Relaxed structures from a DFT study of interstitial B in BiSbTe3 (P2/m)

They can include metastable forms and reference structures, such as a clean host or a free molecule. Learned potentials proposed many of the starting structures, and made any amorphous part.

A periodic cell (BBi10Sb10Te30, charge +3), relaxed in r2SCAN+rVV10:
51
Lattice="-7.5259 8.6777 0.0044 5.0161 4.3389 10.3884 2.5098 8.6777 -10.3928" pbc="T T T"
Sb 1.049 10.759 -8.546
Bi -2.521 13.104 -8.24
Te 0.038 8.691 -6.706
Te 0.131 12.952 -6.728
Te -3.842 15.24 -6.605
Te -1.19 6.519 -3.802
Te -1.203 10.842 -3.772
Te -1.254 15.162 -3.802
Te 2.394 8.694 -3.715
Te -5.113 13.008 -3.737
Te 2.388 13.036 -3.703
Te -1.187 19.526 -3.6
Sb 1.238 6.503 -2.073
Sb -6.25 10.769 -2.1
Bi -2.53 12.964 -2.055
Sb 1.137 15.13 -2.096
Bi -2.396 8.688 -2.01
Sb 1.239 10.842 -1.972
Bi 4.951 13.121 -1.999
Bi -2.623 17.244 -1.999
Te -3.763 6.482 -0.008
Te 0.02 8.655 -0.006
Te -3.779 10.827 -0.041
Te 3.762 10.857 -0.021
Te -0.006 13.051 -0.024
Te -3.744 15.196 -0.012
Te 3.758 15.219 0.022
Te -0.023 4.342 0.062
Te -0.018 17.354 0.075
Sb -1.088 6.278 1.869
Bi -5.06 8.644 1.938
Sb -1.204 10.828 1.89
Sb -1.126 15.413 1.876
Bi 2.547 4.345 1.975
Bi 2.542 8.703 2.034
Sb 6.248 10.915 1.998
Bi 2.422 13.005 2.046
Te 1.226 6.472 3.709
Te 5.135 8.717 3.679
Te 1.177 10.838 3.734
Te -2.587 8.981 3.816
Te -2.555 12.71 3.821
Te 1.187 15.209 3.772
Te 1.568 2.182 3.878
B -3.702 10.842 4.519
Te 3.793 6.508 6.573
Te -0.066 8.705 6.65
Te -0.032 13.018 6.654
Bi 2.535 8.671 8.27
Sb -1.048 10.871 8.37
Te 5.003 4.343 10.366

A periodic cell (BBi10Sb10Te30, charge +1), relaxed in r2SCAN+rVV10 with forces of up to 0.12 eV/Å left:
51
Lattice="-7.5259 8.6777 0.0044 5.0161 4.3389 10.3884 2.5098 8.6777 -10.3928" pbc="T T T"
Te -4.96 17.337 -10.334
Sb 1.328 10.885 -8.429
Bi -2.556 12.988 -8.434
Te 0.12 13.065 -6.761
Te 0.108 8.734 -6.645
Te 3.76 10.861 -6.635
Te -3.684 15.143 -6.642
Te 2.452 8.236 -4.024
Te -1.245 6.477 -3.807
Te 2.582 13.248 -3.796
Te -1.168 15.158 -3.79
Te -5.097 12.959 -3.691
Te -1.005 10.857 -3.401
Sb 2.443 10.734 -2.408
Bi -2.509 17.285 -2.201
Sb 1.206 6.447 -2.103
Bi -2.593 8.589 -2.044
Sb -6.236 10.819 -1.992
Bi -2.541 13.062 -1.974
Bi 5.178 13.114 -2.028
Sb 1.267 15.194 -2.013
B 0.334 10.845 -1.531
Te 0.108 8.948 -0.252
Te 0.142 12.729 -0.246
Te 0.021 4.306 -0.012
Te -3.733 6.498 -0.015
Te 3.764 6.55 -0.019
Te -3.716 10.851 0.003
Te 3.797 15.172 -0.02
Te -0.03 17.388 -0.034
Te 3.94 10.959 0.199
Bi 2.515 4.367 2.001
Sb -1.235 6.513 2.033
Bi -4.969 8.689 2.049
Bi 2.52 8.754 1.968
Sb -1.208 10.873 2.021
Sb 6.372 10.924 2.036
Bi 2.588 13.036 2.066
Sb -1.247 15.227 2.086
Te 1.259 6.56 3.712
Te 5.13 8.631 3.682
Te -2.359 8.668 3.697
Te -2.398 13.008 3.701
Te 1.244 10.858 3.754
Te 1.251 15.249 3.796
Te 3.899 6.53 6.605
Te -3.67 10.863 6.601
Te -0.076 8.702 6.702
Te -0.082 13.018 6.652
Bi 2.538 8.651 8.36
Sb -1.268 10.805 8.397

A periodic cell (BBi10Sb10Te30, charge -1), relaxed in r2SCAN+rVV10:
51
Lattice="-7.5259 8.6777 0.0044 5.0161 4.3389 10.3884 2.5098 8.6777 -10.3928" pbc="T T T"
Bi -2.403 12.996 -8.411
Sb 1.53 10.091 -8.132
B 1.584 7.981 -7.312
Te 0.023 13.157 -6.693
Te -4.05 15.554 -6.614
Te -0.081 8.737 -5.997
Te 2.513 12.902 -3.83
Te -1.234 15.243 -3.782
Te -1.25 6.452 -3.73
Te 2.407 8.726 -3.665
Te -1.233 10.988 -3.725
Te -5.066 13.11 -3.676
Sb 1.26 10.869 -2.079
Bi 5.061 12.98 -2.147
Bi -2.449 17.349 -2.062
Bi -2.487 8.701 -2.036
Sb -6.277 10.87 -2.027
Bi -2.453 13.114 -1.97
Sb 1.324 15.168 -2.008
Sb 1.206 6.444 -1.931
Te 0.157 17.188 -0.27
Te 0.006 4.331 -0.04
Te -3.73 6.533 -0.019
Te 3.762 6.617 -0.007
Te 0.013 8.745 -0.022
Te -3.73 10.916 -0.035
Te 3.74 10.963 0.046
Te 0.075 13.073 0.046
Te 3.717 15.207 0.081
Sb 6.232 10.636 1.652
Sb -1.209 10.905 1.922
Sb -1.2 15.202 1.901
Bi 2.486 4.409 1.979
Sb -1.284 6.481 2.032
Bi -4.92 8.746 1.986
Bi 2.454 8.712 2.042
Bi 2.582 13.062 2.247
Te -2.393 8.724 3.648
Te 5.113 8.747 3.61
Te -2.419 13.089 3.625
Te 1.365 2.211 3.768
Te 1.205 6.511 3.761
Te 1.17 10.854 3.799
Te 1.2 15.284 3.767
Te 3.825 6.55 6.594
Te -0.034 8.633 6.626
Te -3.643 10.878 6.581
Te -0.051 13.079 6.654
Sb -1.2 10.826 8.316
Bi 2.504 8.647 8.375
Te -2.374 12.973 10.156

A periodic cell (BBi10Sb10Te30, atomic moments summing to 0.6 μB), relaxed in r2SCAN+rVV10:
51
Lattice="-7.5259 8.6777 0.0044 5.0161 4.3389 10.3884 2.5098 8.6777 -10.3928" pbc="T T T"
Bi -2.367 12.975 -8.397
Sb 1.553 10.074 -8.169
B 1.659 7.953 -7.349
Te 0.057 13.141 -6.679
Te -4.017 15.549 -6.597
Te -0.068 8.639 -6.079
Te 2.461 13.013 -3.768
Te -1.217 15.254 -3.774
Te -1.251 6.451 -3.72
Te 2.413 8.78 -3.667
Te -1.236 10.958 -3.745
Te -5.071 13.141 -3.693
Bi 5.099 12.996 -2.155
Sb 1.208 10.851 -2.059
Bi -2.467 17.35 -2.082
Bi -2.502 8.686 -2.036
Sb -6.258 10.881 -2.038
Bi -2.488 13.099 -1.999
Sb 1.324 15.164 -1.988
Sb 1.206 6.456 -1.915
Te 0.118 17.271 -0.166
Te 0.026 4.35 -0.045
Te -3.733 6.533 -0.013
Te 3.775 6.604 -0.015
Te 0.006 8.765 -0.028
Te -3.728 10.921 -0.031
Te 3.725 10.972 0.02
Te 0.054 13.091 0.062
Te 3.731 15.193 0.088
Sb 6.152 10.602 1.594
Sb -1.205 15.181 1.933
Bi 2.493 4.402 1.982
Sb -1.273 6.466 2.047
Bi -4.902 8.728 1.995
Bi 2.429 8.702 2.035
Sb -1.224 10.906 1.956
Bi 2.535 13.053 2.208
Te 5.113 8.76 3.594
Te -2.392 8.719 3.664
Te -2.417 13.084 3.657
Te 1.367 2.216 3.771
Te 1.214 6.518 3.76
Te 1.164 10.842 3.8
Te 1.214 15.279 3.786
Te 3.84 6.565 6.583
Te -0.032 8.62 6.645
Te -3.648 10.877 6.569
Te -0.049 13.073 6.647
Sb -1.192 10.835 8.3
Bi 2.516 8.643 8.374
Te -2.368 12.984 10.131

A periodic cell (BBi10Sb10Te30, charge +2, atomic moments summing to 0.6 μB), relaxed in r2SCAN+rVV10 with forces of up to 0.14 eV/Å left:
51
Lattice="-7.5259 8.6777 0.0044 5.0161 4.3389 10.3884 2.5098 8.6777 -10.3928" pbc="T T T"
Sb 1.335 10.873 -8.448
Bi -2.516 12.967 -8.403
Te 0.118 8.707 -6.683
Te 3.758 10.868 -6.661
Te 0.127 13.033 -6.739
Te -3.711 15.157 -6.616
Te 2.538 8.411 -3.931
Te 2.621 13.247 -3.858
Te -1.236 6.488 -3.825
Te -1.152 15.134 -3.81
Te -5.104 12.985 -3.714
Te -1.045 10.839 -3.399
Sb 2.299 10.832 -2.335
Sb 1.209 6.474 -2.102
Bi 5.215 13.111 -2.062
Bi -2.373 17.253 -2.123
Bi -2.608 8.562 -2.045
Sb -6.226 10.843 -1.994
Bi -2.564 13.079 -1.99
Sb 1.303 15.197 -2.042
B 0.203 10.855 -1.475
Te 0.071 8.944 -0.223
Te 0.082 12.753 -0.208
Te 0.031 4.336 -0.032
Te -3.739 6.485 0.001
Te 3.76 6.548 -0.029
Te -7.467 8.67 0.045
Te -3.722 10.843 0.001
Te 3.783 15.177 -0.022
Te 0.022 17.347 -0.042
Te 3.977 10.866 0.087
Bi 2.511 4.366 1.985
Bi -4.956 8.704 2.044
Bi 2.51 8.75 1.987
Sb 6.41 10.914 2.036
Bi 2.575 13.01 2.028
Sb -1.244 6.5 2.059
Sb -1.225 10.874 2.057
Sb -1.272 15.206 2.059
Te 1.255 6.546 3.732
Te 5.133 8.627 3.667
Te -2.376 8.658 3.72
Te -2.422 13.015 3.707
Te 1.249 10.856 3.763
Te 1.256 15.177 3.758
Te 3.901 6.548 6.596
Te -3.673 10.86 6.611
Te -0.067 8.708 6.692
Te -0.085 13.017 6.657
Bi 2.552 8.66 8.354
Sb -1.253 10.81 8.395

A periodic cell (BBi10Sb10Te30, charge +3), relaxed in r2SCAN+rVV10:
51
Lattice="-7.5259 8.6777 0.0044 5.0161 4.3389 10.3884 2.5098 8.6777 -10.3928" pbc="T T T"
Bi -2.372 12.874 -8.5
Sb 1.294 10.868 -8.436
Te 0.124 12.99 -6.742
Te 0.3 8.704 -6.649
Te 3.612 10.609 -6.517
Te -3.94 15.455 -6.487
B 2.523 8.691 -5.855
Te -1.225 6.485 -3.795
Te -1.19 15.185 -3.778
Te -1.197 10.884 -3.738
Te -5.156 12.962 -3.727
Te 2.4 13.072 -3.688
Te 2.415 8.703 -3.584
Bi 5.088 12.939 -2.119
Bi -2.59 13.005 -2.087
Sb 1.241 15.206 -2.053
Bi -2.351 17.395 -2.078
Sb 1.122 6.342 -1.982
Bi -2.467 8.666 -2.036
Sb -6.308 10.777 -2.017
Sb 1.159 11.003 -1.911
Te 0.007 4.345 -0.038
Te -3.746 6.498 -0.019
Te 3.754 6.524 0.043
Te 0.017 8.68 -0.021
Te -3.756 10.847 -0.007
Te 3.78 10.862 0.028
Te -0.025 13.04 -0.008
Te -0.016 17.359 0.038
Te -0.015 21.665 -0.024
Te 3.775 15.175 0.068
Bi 2.625 4.502 1.88
Bi -4.971 8.656 1.929
Sb 6.258 10.815 1.89
Sb -1.17 6.538 2.004
Sb -1.28 10.819 2.003
Bi 2.312 12.972 1.954
Bi 2.46 8.719 2.051
Sb -1.251 15.265 2.115
Te -2.43 8.652 3.662
Te 5.083 8.697 3.702
Te -2.441 12.995 3.695
Te 1.234 6.495 3.76
Te 1.169 10.858 3.771
Te 1.235 15.202 3.753
Te 3.81 6.484 6.582
Te -3.671 10.834 6.575
Te -0.091 8.7 6.667
Te -0.074 13.009 6.69
Bi 2.511 8.635 8.281
Sb -1.192 10.862 8.428

A periodic cell (BBi10Sb10Te30, charge +3), relaxed in r2SCAN+rVV10 with forces of up to 0.12 eV/Å left:
51
Lattice="-7.5259 8.6777 0.0044 5.0161 4.3389 10.3884 2.5098 8.6777 -10.3928" pbc="T T T"
Sb 0.81 10.041 -8.744
Bi -2.398 13.041 -8.305
Te 0.392 13.007 -6.756
Te -0.005 8.434 -6.584
Te -3.728 15.159 -6.587
Te -1.192 15.164 -3.801
Te -1.16 6.531 -3.73
Te -1.147 10.856 -3.73
Te -5.078 13.012 -3.668
Te 2.467 13.016 -3.711
Te 2.471 8.645 -3.65
Bi 5.068 12.947 -2.124
Sb 1.172 15.069 -2.095
Sb 1.315 6.562 -2.019
Bi -2.434 8.713 -1.976
Sb -6.226 10.829 -1.989
Bi -2.5 12.978 -2.012
Bi -2.429 17.367 -1.959
Sb 1.266 10.844 -1.935
Te 0.078 8.729 0.028
Te -3.723 10.878 0.049
Te 3.847 10.85 0.01
Te 0.046 13.031 -0.023
Te 3.685 15.128 -0.028
Te -3.685 15.216 0.041
Te 0.03 21.577 0.033
Te -3.712 6.557 0.077
Te 0.106 17.355 0.052
Te -0.024 4.234 0.402
Sb 6.326 10.608 2.026
Sb -1.156 15.185 2.047
Bi 2.693 4.478 2.095
Sb -1.129 6.679 2.056
Bi -5.005 8.701 2.065
Bi 2.556 8.709 2.057
Sb -1.242 10.865 2.051
Bi 2.354 12.912 2.127
B -0.609 3.203 2.356
Te 1.078 2.364 3.655
Te 1.314 6.588 3.827
Te 5.155 8.576 3.755
Te -2.408 8.75 3.761
Te 1.183 10.802 3.843
Te -2.316 13.031 3.791
Te 1.285 15.187 3.801
Te -3.677 10.807 6.609
Te 3.856 6.539 6.664
Te 0.025 8.706 6.71
Te -0.017 13.078 6.733
Sb -1.168 10.767 8.322
Bi 2.593 8.666 8.43

A periodic cell (BBi10Sb10Te30, charge +2, atomic moments summing to 0.6 μB), relaxed in r2SCAN+rVV10 with forces of up to 0.12 eV/Å left:
51
Lattice="-7.5259 8.6777 0.0044 5.0161 4.3389 10.3884 2.5098 8.6777 -10.3928" pbc="T T T"
Bi -2.451 13.068 -8.382
Sb 1.286 10.826 -8.312
Te 0.139 13.028 -6.697
Te 0.079 8.582 -6.629
Te 3.758 10.827 -6.636
Te -3.761 15.214 -6.611
Te -1.445 6.468 -4
Te -5.013 12.813 -3.909
Te -1.133 10.876 -3.769
Te -1.169 15.195 -3.793
Te 2.462 13.055 -3.723
Te 2.443 8.657 -3.383
Sb 0.756 5.673 -2.328
Bi -2.427 8.684 -2.084
Bi -2.485 13.015 -2.101
Bi 5.058 12.986 -2.059
Bi -2.315 17.4 -2.072
Sb -6.261 10.652 -2.043
Sb 1.257 15.169 -1.983
Sb 1.311 11.023 -1.941
B 1.836 7.499 -1.533
Te 3.523 6.618 -0.236
Te 0.247 8.529 -0.243
Te -3.717 10.817 -0.069
Te -3.707 6.493 -0.045
Te 3.811 10.853 0.023
Te -0.017 13.038 -0.015
Te 3.775 15.172 -0.024
Te 0.051 17.329 0.031
Te -0.098 4.132 0.081
Bi 2.479 4.322 1.971
Sb -1.193 6.475 1.975
Bi -4.996 8.671 1.99
Sb -1.266 10.894 2.026
Bi 2.557 12.976 1.978
Bi 2.536 8.706 2.077
Sb 6.318 10.87 2.051
Sb -1.128 15.254 2.054
Te -2.392 8.641 3.649
Te 1.255 6.465 3.738
Te 5.135 8.656 3.709
Te -2.408 12.954 3.663
Te 1.249 15.183 3.737
Te 1.208 10.853 3.757
Te 3.818 6.451 6.58
Te -3.656 10.865 6.58
Te -0.138 8.652 6.652
Te -0.053 12.937 6.664
Bi 2.377 8.574 8.28
Sb -1.237 10.823 8.403
Te -2.484 12.99 10.363

A periodic cell (BBi10Sb10Te30, charge +1), relaxed in r2SCAN+rVV10:
51
Lattice="-7.5259 8.6777 0.0044 5.0161 4.3389 10.3884 2.5098 8.6777 -10.3928" pbc="T T T"
Sb 1.316 10.84 -8.457
Bi -2.53 13.044 -8.406
Te 0.13 12.931 -6.798
Te 0.123 8.712 -6.738
Te -3.885 15.186 -6.679
Te -1.233 10.893 -3.798
Te -1.164 6.527 -3.74
Te 2.414 8.723 -3.733
Te 2.424 13.036 -3.742
Te -5.117 13.113 -3.706
Te -1.255 15.112 -3.726
Sb 1.272 6.487 -2.058
Bi -2.528 8.686 -2.111
Sb -6.372 10.824 -2.121
Sb 1.234 10.847 -2.059
Sb 1.255 15.186 -2.116
Bi -2.501 17.373 -2.051
Bi -2.516 13.001 -1.992
Bi 5.017 12.987 -2.034
Te 0.065 4.301 -0.075
Te -3.775 6.533 -0.06
Te 3.726 10.867 -0.055
Te 0.031 17.444 -0.075
Te 3.783 6.562 -0.025
Te 3.782 15.191 -0.026
Te -0.181 8.985 0.197
Te -3.437 10.838 0.249
Te -0.185 12.732 0.236
B -1.249 10.846 1.008
Sb -1.289 6.421 1.891
Sb 6.294 10.891 1.925
Sb -1.231 15.291 1.91
Bi 2.52 4.404 2.025
Bi -5.027 8.641 2.027
Bi 2.481 8.701 1.996
Bi 2.553 13.065 2.021
Sb -1.311 10.835 3.336
Te 5.131 8.742 3.604
Te 1.266 2.19 3.725
Te 1.137 6.537 3.699
Te 1.216 15.23 3.713
Te -2.645 8.133 3.756
Te -2.497 13.472 3.772
Te 1.539 10.899 3.875
Te 3.759 6.565 6.632
Te -3.71 10.858 6.568
Te -0.067 13.052 6.609
Te -0.096 8.624 6.681
Bi 2.51 8.702 8.416
Sb -1.3 10.855 8.37
Te -2.461 13.027 10.264

A periodic cell (BBi10Sb10Te30, charge -1), relaxed in r2SCAN+rVV10 with forces of up to 0.13 eV/Å left:
51
Lattice="-7.5259 8.6777 0.0044 5.0161 4.3389 10.3884 2.5098 8.6777 -10.3928" pbc="T T T"
Sb 1.191 10.828 -8.387
Bi -2.525 12.965 -8.297
Te 0.066 12.925 -6.758
Te 0.037 8.596 -6.701
Te 3.668 10.792 -6.635
Te -3.759 15.186 -6.584
Te -1.268 6.384 -3.869
Te -1.355 19.434 -3.861
Te -5.031 12.845 -3.782
Te 2.499 13.193 -3.833
Te -1.242 15.155 -3.8
Te -1.165 10.786 -3.657
Te 2.245 8.679 -3.582
Sb -6.207 10.768 -2.183
Sb 1.334 11.059 -2.092
Bi -2.555 12.96 -2.055
Bi -2.416 8.468 -1.954
Bi 5.038 12.99 -2.046
Sb 1.199 15.182 -2.024
Bi -2.572 17.29 -2.017
Sb 0.908 6.563 -1.867
B -0.545 7.713 -0.515
Te -0.037 4.094 -0.088
Te -3.977 6.368 -0.097
Te 3.643 6.52 0.038
Te -3.692 10.764 -0.028
Te 3.869 10.87 -0.005
Te -0.007 13.132 -0.008
Te 3.722 15.137 -0.015
Te -0.063 17.3 -0.004
Te -0.007 21.614 -0.041
Te 0.398 9.463 0.252
Sb -1.29 6.484 1.308
Bi 2.469 4.318 2.019
Bi -5.047 8.665 2.016
Sb 6.316 10.88 1.973
Bi 2.454 13.012 2.022
Sb -1.287 15.213 2.021
Bi 2.654 8.691 2.214
Sb -1.326 10.968 2.151
Te -2.333 8.548 3.449
Te 1.034 6.503 3.491
Te 5.257 8.674 3.814
Te 1.196 10.864 3.844
Te -2.589 13.124 3.833
Te 1.177 15.108 3.78
Te 3.818 6.452 6.551
Te -0.124 8.65 6.602
Te -0.167 12.891 6.571
Sb -1.376 10.804 8.218
Bi 2.474 8.555 8.255

A periodic cell (BBi10Sb10Te30, charge +3), relaxed in r2SCAN+rVV10 with forces of up to 0.12 eV/Å left:
51
Lattice="-7.5259 8.6777 0.0044 5.0161 4.3389 10.3884 2.5098 8.6777 -10.3928" pbc="T T T"
Bi -2.44 13.075 -8.375
Sb 1.273 10.778 -8.339
Te 0.118 8.696 -6.673
Te 3.753 10.817 -6.652
Te 0.14 13.005 -6.699
Te -3.762 15.214 -6.615
Te -1.404 6.425 -3.974
Te -5.061 12.784 -3.89
Te -1.14 10.878 -3.753
Te -1.18 15.19 -3.798
Te 2.451 13.051 -3.73
Te 2.432 8.652 -3.348
Sb 0.803 5.728 -2.321
Bi -2.434 8.675 -2.074
Bi -2.495 13.003 -2.098
Bi 5.039 12.965 -2.065
Bi -2.303 17.39 -2.065
Sb -6.296 10.609 -2.049
Sb 1.247 15.152 -2.018
Sb 1.289 11.034 -1.917
B 1.866 7.54 -1.459
Te 3.546 6.643 -0.204
Te 0.244 8.552 -0.216
Te -0.036 4.205 -0.089
Te -3.701 6.48 -0.055
Te -3.701 10.81 -0.057
Te 3.796 10.873 0.038
Te -0.023 13.055 -0.007
Te 3.773 15.171 -0.035
Te 0.049 17.337 0.045
Bi 2.487 4.327 1.978
Sb -1.201 6.478 1.989
Bi -5.007 8.659 1.981
Sb -1.286 10.889 2.028
Sb 6.341 10.851 2.018
Bi 2.52 12.968 1.985
Bi 2.533 8.713 2.104
Sb -1.123 15.271 2.076
Te -2.396 8.618 3.644
Te 1.257 6.462 3.746
Te 5.137 8.693 3.713
Te -2.427 12.936 3.672
Te 1.241 10.878 3.796
Te 1.241 15.216 3.764
Te 3.82 6.431 6.571
Te -0.144 8.64 6.623
Te -3.661 10.852 6.573
Te -0.038 12.927 6.644
Bi 2.351 8.523 8.292
Sb -1.227 10.805 8.368
Te -2.487 12.978 10.346

A periodic cell (BBi10Sb10Te30, charge +2, atomic moments summing to 0.6 μB), relaxed in r2SCAN+rVV10:
51
Lattice="-7.5259 8.6777 0.0044 5.0161 4.3389 10.3884 2.5098 8.6777 -10.3928" pbc="T T T"
Sb 1.289 10.854 -8.447
Bi -2.533 13.041 -8.4
Te 0.111 12.962 -6.765
Te 0.105 8.695 -6.723
Te 3.737 10.864 -6.653
Te -3.853 15.197 -6.672
Te -1.193 6.495 -3.757
Te 2.42 8.708 -3.751
Te -1.234 10.88 -3.813
Te 2.446 13.043 -3.755
Te -1.234 15.16 -3.767
Te -5.122 13.106 -3.717
Sb 1.279 6.503 -2.073
Bi -2.529 8.665 -2.117
Sb -6.35 10.83 -2.1
Sb 1.255 10.851 -2.097
Bi -2.511 13.016 -2.058
Sb 1.261 15.177 -2.118
Bi 5.023 12.989 -2.03
Bi -2.503 17.368 -2.04
Te 0.045 4.337 -0.019
Te -3.764 6.534 -0.035
Te 3.757 6.553 -0.011
Te 3.734 10.867 -0.047
Te 3.758 15.167 0
Te 0.003 17.39 -0.034
Te -0.152 8.972 0.128
Te -0.156 12.775 0.145
Te -3.443 10.849 0.158
B -1.228 10.864 0.803
Sb -1.278 6.445 1.94
Sb 6.289 10.888 1.919
Bi 2.494 4.391 2.031
Bi -5.039 8.672 2.049
Bi 2.497 8.69 1.987
Bi 2.542 13.06 2.042
Sb -1.244 15.27 1.964
Sb -1.289 10.848 3.095
Te 5.121 8.733 3.621
Te 1.175 6.519 3.718
Te 1.205 15.231 3.739
Te -2.577 8.286 3.847
Te -2.504 13.355 3.848
Te 1.456 10.859 3.921
Te 3.796 6.556 6.648
Te -3.711 10.854 6.602
Te -0.082 8.639 6.713
Te -0.096 13.034 6.653
Bi 2.511 8.704 8.433
Sb -1.304 10.839 8.412
Te -2.454 13.035 10.31

A periodic cell (BBi10Sb10Te30, charge +3), relaxed in r2SCAN+rVV10 with forces of up to 0.11 eV/Å left:
51
Lattice="-7.5259 8.6777 0.0044 5.0161 4.3389 10.3884 2.5098 8.6777 -10.3928" pbc="T T T"
Sb 1.268 10.821 -8.457
Bi -2.544 13.058 -8.352
Te 0.111 8.69 -6.751
Te 3.722 10.866 -6.686
Te -3.819 15.201 -6.656
Te 0.009 12.87 -6.514
Te -1.222 6.531 -3.859
Te 2.473 8.732 -3.783
Te -1.208 10.88 -3.83
Te -5.081 13.025 -3.774
Te -1.221 15.21 -3.754
Te 2.442 13.002 -3.67
Sb 1.291 6.515 -2.153
Bi -2.482 8.685 -2.155
Sb -6.225 10.842 -2.112
Sb 1.263 10.846 -2.145
Bi -2.493 13.027 -2.04
Bi 5.016 13.045 -1.968
Sb 1.205 15.181 -1.969
Bi -2.509 17.342 -2.025
Te 3.75 6.536 -0.051
Te 3.771 15.217 -0.054
Te 0.049 17.398 -0.05
Te 0.015 0.05 0.029
Te -0.118 4.624 0.03
Te -3.444 6.529 0.041
Te -0.122 8.454 0.047
Te 3.731 10.825 0.013
Te -3.788 10.875 -0.021
Te -0.023 13.011 -0.003
B -1.214 6.533 0.598
Sb 6.279 10.883 1.943
Sb -1.235 15.228 1.913
Bi 2.535 4.337 1.95
Bi -5.05 8.716 2.024
Bi 2.544 8.727 2.047
Sb -1.221 10.912 1.969
Bi 2.502 13.057 1.988
Sb -1.231 6.525 2.874
Te -2.401 13.049 3.622
Te 5.107 8.69 3.669
Te 1.211 10.902 3.737
Te 1.204 15.226 3.703
Te -2.488 8.835 3.874
Te 1.382 6.49 3.952
Te 3.794 6.464 6.591
Te -3.714 10.871 6.626
Te -0.101 13.095 6.625
Te -0.114 8.68 6.665
Bi 2.504 8.647 8.24
Sb -1.324 10.823 8.251

A periodic cell (BBi10Sb10Te30, atomic moments summing to 0.6 μB), relaxed in r2SCAN+rVV10:
51
Lattice="-7.5259 8.6777 0.0044 5.0161 4.3389 10.3884 2.5098 8.6777 -10.3928" pbc="T T T"
Sb 1.363 10.999 -8.435
Bi -2.515 12.995 -8.225
Te 0.108 12.995 -6.658
Te 0.223 8.52 -6.48
Te -4.04 15.374 -6.288
B 1.818 7.688 -5.002
Te -1.539 6.398 -3.869
Te 2.771 9.43 -3.935
Te -5.102 12.739 -3.856
Te -1.176 10.821 -3.676
Te -1.232 15.176 -3.699
Te 2.366 13.075 -3.569
Sb 1.199 6.546 -3.104
Sb -6.355 10.77 -1.958
Bi -2.571 12.999 -2.037
Bi 5.006 13.034 -1.963
Bi -2.435 17.389 -1.967
Bi -2.541 8.62 -1.946
Sb 1.184 10.9 -1.872
Sb 1.217 15.226 -1.881
Te -3.813 10.791 0.027
Te 7.51 12.987 0.035
Te -3.724 15.239 -0.038
Te 0.016 17.371 0.042
Te -0.032 4.327 0.065
Te -3.768 6.503 0.071
Te -0.016 8.63 0.06
Te 3.785 10.853 0.08
Te -0.031 12.997 0.063
Te 3.723 15.168 0.088
Sb -1.286 10.734 1.931
Bi 2.562 4.471 1.989
Sb -1.267 6.525 2.011
Bi 2.446 8.678 2.038
Sb -1.356 15.161 1.972
Bi -5.077 8.691 2.108
Sb 6.257 10.793 2.057
Bi 2.365 12.97 2.088
Te 1.32 2.343 3.678
Te -2.457 8.642 3.734
Te 5.063 8.621 3.693
Te 1.08 10.807 3.749
Te -2.443 13.027 3.702
Te 1.194 6.504 3.788
Te 1.227 15.152 3.784
Te 3.755 6.505 6.66
Te -3.626 10.898 6.683
Te -0.128 8.65 6.769
Te -0.094 13.017 6.75
Bi 2.449 8.611 8.463
Sb -1.28 10.84 8.481

A periodic cell (BBi10Sb10Te30, charge -1), relaxed in r2SCAN+rVV10 with forces of up to 0.14 eV/Å left:
51
Lattice="-7.5259 8.6777 0.0044 5.0161 4.3389 10.3884 2.5098 8.6777 -10.3928" pbc="T T T"
Bi -2.45 13.105 -8.254
Sb 1.398 10.857 -8.219
Te 0.191 8.775 -6.569
Te 0.147 13.012 -6.6
Te -3.8 15.209 -6.557
Te -1.165 6.553 -3.783
Te 2.607 8.546 -3.832
Te -1.176 10.804 -3.842
Te -5.251 12.997 -3.819
Te -1.013 15.16 -3.488
Te 2.349 13.121 -3.447
Sb 1.343 10.697 -2.15
Bi -2.645 12.98 -2.215
Sb 1.303 6.456 -2.017
Bi -2.441 8.651 -2.031
Sb -6.305 10.789 -1.979
Bi 5.061 12.997 -2.022
Bi -2.45 17.344 -2.025
Sb 1.312 15.182 -1.288
Te -0.383 12.208 -0.254
Te 0.024 0.049 0.038
Te 0.079 4.366 -0.002
Te -3.706 6.525 0.014
Te 0.021 8.538 0.01
Te -3.852 10.795 0.002
Te 3.702 10.901 0.032
Te -3.633 15.15 -0.04
Te 3.999 15.299 0.096
Te 0.06 17.573 0.087
B 0.568 13.948 0.53
Sb -0.877 15.101 1.884
Bi 2.587 4.377 2.01
Sb -1.181 6.481 2.024
Bi -5.022 8.673 2.039
Bi 2.441 13.189 1.962
Bi 2.566 8.701 2.054
Sb -1.32 10.614 2.081
Sb 6.224 10.897 2.18
Te -2.234 12.995 3.58
Te 1.179 10.873 3.651
Te 1.258 6.51 3.797
Te -2.479 8.472 3.823
Te 5.041 8.824 3.778
Te 1.374 2.228 3.856
Te 1.292 15.287 3.88
Te 3.77 6.482 6.579
Te -3.648 10.87 6.63
Te -0.025 13.068 6.698
Te -0.052 8.732 6.766
Bi 2.539 8.701 8.295
Sb -1.176 10.833 8.385
